LaIrSiP (P4/nmm), Cu substituting for Ir, 1 in 8 by PET-OMat-S (machine-learned potential) → substitution energy 1.86 eV